Rh adatom on free-standing O-doped 1H-MoTe2 monolayer (one upper-face Te replaced by O) / r²SCAN+rVV10 (remark: this method missed its lab check) / maximum binding energy over all sites, relative to the free atom (positive = bound) 3.75 eV / transition-state energy for penetration relative to the free atom -2.54 eV / E_f at the lowest-energy site (μ_Rh = bulk Rh) 2.04 eV / relative energy of the pass-through transition state (zero: Rh atom in its bulk) 3.25 eV / energy at the global minimum site vs. adatom on the pristine sheet -0.67 eV / energy at the through-sheet saddle point with respect to an adatom on the defect-free sheet 0.53 eV
Al [Fm-3m], Cu-Cu pair (Cu on Al's site), 108-site supercell / RPBE on rescaled r²SCAN geometries (remark: the same calculation in r2SCAN missed its lab check on indium's pairs in Cu and Ag; takes r2SCAN's k-mesh correction, which is too large for this functional; may not be converged with the k-mesh) / binding energy E_b in the most energetically favorable arrangement identified (positive values indicate attraction) 0.067 eV
Sb adatom on free-standing single-layer 1H-MoS2 with a 21.8° tilt boundary of 5- and 7-fold rings containing Mo-Mo bonds / rev-vdW-DF2 on r²SCAN+rVV10 geometries (remark: the same calculation in r2SCAN+rVV10 missed its lab check) / maximum binding energy over all sites, relative to the free atom (positive = bound) 2.08 eV / energy at the global minimum site vs. adatom on the pristine sheet -1.58 eV
lone vanadium adatom on suspended monolayer 1H-WS2 with one W vacancy and its entire first S coordination shell of six atoms also vacant / r²SCAN+rVV10 (remark: this method missed its lab check; the empty opening is metastable) / maximum binding energy over all sites, relative to the free atom (positive = bound) 6.74 eV / E_f at the lowest-energy site (μ_V = bulk V) -1.82 eV / energy at the global minimum site vs. adatom on the pristine sheet -4.79 eV